First-principles data

## Ti on Pd's site in amorphous Pd80Si20, mean over sites
PBEsol on r2SCAN geometries results
remark: the same calculation in r2SCAN missed its lab check; a learned potential made the glass; sites were chosen for an easy hop of the host's atom
relative activation energy for vacancy hopping vs Pd (barrier difference less binding): 0.25 eV